Computed values

Ca3Pd2Au (space group Cmmm), (010) surface, 7.4 Å film | HSE06 | work function φ: 2.97 eV
BeHg3Te4 (space group I-42m), (100) surface, 15.7 Å film | TASK (remark: doubtful: the cells may differ in a second way, such as a distortion that only some of them made, so their differences needn't come from the stated change) | theoretical smallest direct gap: 1.385 eV
TlSe-type In0.5Ga0.5Se, neutral In vacancy defect, 32-atom cell | LDA (remark: doubtful: a reported test of magnetic order or of stability may not show what is said of it) | DOS near E_F (about ±0.4 eV): 0.253 states/eV per atom
AuYOSe (space group Cmme), S at the O position, 1 in 8 | PBEsol | energy of substitution: 4.50 eV
PtCo2Si2, (100)-cut slab, about 13 Å thick (on the ordered crystal's own axes) | HISS | work function φ: 4.49 eV
CuTbSb2(100) slab (space group P4/nmm), 8.6 Å film | PBEsol+SOC | specific surface energy: 0.99 J m-2
ordered Ba2.5Ca0.5Mg2 (space group P4/mmm) | BEEF-vdW | DOS near E_F (about ±0.2 eV): 1.093 states/eV per atom
V2Se (space group P4/nmm), Te at the Se position, 1 in 8 | PET-MAD-S 1.6 (machine-learned potential) (remark: doubtful: it includes the strain energy of another functional's geometry) | energy of substitution: 1.08 eV
PtFe3(0001) slab (space group R-3m), 3.4 Å film | PBEsol | magnetization M: 2.29 Bohr magnetons per atom
Sn4Pt2Rh(10-11) slab (space group R-3m), 3.6 Å film | r2SCAN+SOC (remark: doubtful: it includes the strain energy of another functional's geometry) | specific surface energy: 0.88 J m-2
orthorhombic zinc silicon nitride, S at the N position (site 2 of 2), 1 in 16 | PET-MAD-S 1.6 (machine-learned potential) | energy of substitution: 1.76 eV
PdAgO2 (space group C2/m) | MACE-MPA-0 (machine-learned potential) | volume per atom: 14.5 Å³ per atom
ZnAuYLa (space group F-43m) | r2SCAN+SOC | DOS near E_F (about ±0.4 eV): 0.786 states/eV per atom
h-ditungsten trinitride, F at the N position (6-fold site), 16.7% F | HSE03 | DOS near E_F (about ±0.4 eV): 0.385 states/eV per atom
barium orthosilicate(010) slab (space group P2_1/m), 14.2 Å film | r2SCAN+D4 | specific surface energy: 0.72 J m-2
Y4AsP2 (space group P2_1/m), neutral P vacancy defect, 28-atom cell | PBEsol | DOS near E_F (about ±0.4 eV): 0.671 states/eV per atom
Ga6AlP2As5 (space group Cm) | HSE06 | theoretical maximum gap around the Fermi energy: 1.883 eV | theoretical ε(lowest unoccupied) − ε(highest occupied): 1.883 eV
half-Heusler CuMgSb(110) slab, 8.7 Å film | r2SCAN (remark: doubtful) | work function φ: 3.79 eV
AlGa6As5Sb2 (space group I-4m2), neutral As vacancy defect (site 3 of 3), 28-atom cell, from the pure elements | SevenNet-l3i5 (machine-learned potential) | energy of formation: 2.49 eV
A15 niobium-tin (space group Pm-3n), Hf at the Nb position, 1 in 24 | r2SCAN+D3(BJ)-ATM+SOC | energy of substitution: 0.09 eV
Al2BaGe2(100) slab (space group I4/mmm), 4.3 Å film | vdW-DF2 (remark: doubtful) | DOS near E_F (about ±0.2 eV): 0.730 states/eV per atom
SiBi3O7 (space group C2221) | SevenNet-l3i5 (machine-learned potential) | E_form: -1.46 eV/atom
Zn2PdNb, (110)-cut slab, about 8 Å thick (on the ordered crystal's own axes), with Ta for the outermost Nb | PBEsol | average nearest-neighbor distance: 2.622 Å | geometric thickness (center to center of the outermost atoms): 6.203 Å | separation between a replacement atom and the closest atom in the rest of the thin film: 2.698 Å
Li2Nb2Se3S (space group P3m1) | PBEsol | m_h* (harmonic average over directions): 0.654 m₀ | G_VRH: 53.34 GPa | isotropic Young's modulus in the Voigt–Reuss–Hill (VRH) scheme: 129.7 GPa | elastic constant C11: 171.7 GPa | elastic constant C12: 44.25 GPa